DFT results

Within HSE06 on r²SCAN geometries, an O atom (neighbours Zn at 1.95 Å (which has 4 O), In at 2.10 Å (6 O), In at 2.14 Å (6 O); H at 2.27 Å; 2.27 Å from the defect) at interstitial H (charge 0; as H on metal; nearest metals Zn at 1.8 Å, Zn at 1.9 Å, Zn at 2.4 Å, In at 2.6 Å and In at 2.9 Å) in indium zinc oxide (amorphous, 2 In per 1 Zn) (remark: a learned potential made the glass; the structure isn't a minimum in HSE06; this form is never the stable one in HSE06) is found to have a s-orbital spin population in the atom's PAW sphere of 0.005 electrons and a l = 1 projected spin population in the atom's PAW augmentation sphere of 0.162 electrons. Within r²SCAN+rVV10, the reaction MoO2Cl2 → MoOCl2* + O* (dissociative adsorption) on clean (0001) surface of Ru (1.01 nm² slab cell) is found to have a zero-point energy correction to the adsorption energy before reaction of 0.00 eV.